DFT results

With DFT-PBE, we obtain for Os2ZrSi (space group Fm-3m, cubic) a calculated minimum direct energy gap of 0.86 eV. Calculations on RbNaTiO3 (space group Cmcm, orthorhombic) with DFT-HSE06 yield a calculated minimum direct energy gap of 5.41 eV. With PBE0, we obtain for CsSnF5 (space group P4/mmm, tetragonal) a calculated minimum direct energy gap of 7.91 eV, a mass per unit volume of 3.80 g/cm3 and an energy above the convex hull of competing phases of -40 meV/atom. Calculations on SrMo2O4 (space group I4_1/amd, tetragonal) with r²SCAN+U yield a calculated minimum direct energy gap of 2.88 eV. With DFT-HSE06, we obtain for PaNSe (space group R-3m, rhombohedral) a calculated minimum direct energy gap of 2.50 eV. Calculations on GeI2Br (space group C2/m, monoclinic) with DFT-HSE06 yield a calculated minimum direct energy gap of 3.03 eV. Calculations on Cl2·2H2O (space group Cm, monoclinic) with r²SCAN+D4 yield a calculated minimum direct energy gap of 3.20 eV. Calculations on Cs2PoO3 (space group P6_3, hexagonal) with DFT-HSE06 yield a calculated minimum direct energy gap of 4.99 eV. With DFT-HSE06, we obtain for NaLaTiO4 (space group I4mm, tetragonal) a calculated minimum direct energy gap of 3.89 eV, a mass per unit volume of 5.08 g/cm3 and an energy above the convex hull of competing phases of 44 meV/atom. With r²SCAN+U, we obtain for CoFe(AsO4)2 (space group P-4) a calculated minimum direct energy gap of 1.86 eV. With DFT-HSE06, we obtain for Tl3SnSbSe4 (space group Cm, monoclinic) a calculated minimum direct energy gap of 0.66 eV. With DFT-HSE06, we obtain for InVO3 (space group Pmmn, orthorhombic) a calculated minimum direct energy gap of 2.59 eV.